compound & case & theory & total IAO charge on the outer water molecules [e] \\
\hline
aqueous species Cu(C2H3N3)(H2O)2⁺ & T-shaped, singlet, ligand bound by 1 ring N, protonated at ring N; ligand, in any protonation state: 1,2,3-triazole & ωB97M-V/SMD//B3LYP-D4 with 12 explicit outer waters & 0.22 \\
[GeF4(H2O)2]⁰(aq) & geometry: octahedral, multiplicity: 1 & ωB97M-V/SMD//B3LYP-D4 with 12 explicit outer waters & 0.37 \\
aqueous [RuF(OH)4(H2O)]²⁻ ion & octahedral structure, 2S + 1 = 2 & ωB97M-V/SMD//B3LYP-D4 with 12 explicit outer waters & -0.76 \\
aqueous [ZnF3(OH)(H2O)]²⁻ ion & singlet trigonal-bipyramidal complex & ωB97M-V/SMD//B3LYP-D4 with 12 explicit outer waters & -0.68 \\